Within DFT-r2SCAN, tetragonal La<sub>3</sub>Fe<sub>2</sub>Si<sub>2</sub>Se in I4/mmm is found to have a volume of 23.6 Å³/atom.
tetragonal CsBr<sub>2</sub>F in P4mm was studied in DFT-r2SCAN, where its volume equals 33.7 Å³/atom.
Within DFT-r2SCAN, zircon-type TiSiO<sub>4</sub> is found to have a volume of 9.7 Å³/atom.
Within r2SCAN, GaP with 47% InP, doped with 10^18.8 cm⁻³ Mg and 10^18.6 cm⁻³ Te, grown at 1000 °C with anion share 0.68 and 10^−4 bar of hydrogen, annealed at 600 °C is found to have a log10 of the holes per cm³ of 18.37, a log10 of the solubility per cm³ of 19.52 and a supersaturation of -0.147 eV.
The (102) surface of ZrSnS3 in Pnma was studied in r2SCAN+rVV10, where its surface energy equals 0.31 J/m2.
Within PBE-D3, SiMe3(OiPr), 220 °C is found to have a saddle energy on oxide of 0.83 eV, a reaction energy on oxide of -0.25 eV, a log10 of the selectivity for oxide of 2.72, a log10 of the exposure that coats the hole, in Pa·s of 11.8 and a log10 of the slower surface's coated share of -2.24.
Within r2SCAN+rVV10, Cl6HoLi3 in #150 is found to have a volume of 20.9 Å³/atom.
tetragonal LaRhP in I4<sub>1</sub>md was studied in DFT-r2SCAN, where its formation energy equals -1.40 eV/atom.